First-principles data

| Formula | Space group | Case | Method | Remark | Isotropic ¹¹B hyperfine coupling constant [MHz] | ¹¹B anisotropic hyperfine constant b (A∥ = a + 2b) [MHz] |
|---|---|---|---|---|---|---|
| h-BN | P63/mmc | Be-Si pair (BeB–SiB), at the measured lattice, charge -1, spin 1/2, about C1 symmetry, nucleus: B with 3 N at 1.40 to 1.47 Å, 2.54 Å from the atom with the most spin | r2SCAN on HSE06 geometries | this charge is never the stable one; in a test radical the isotropic part was over 25% off the all-electron value | -0.76 | 1.23 |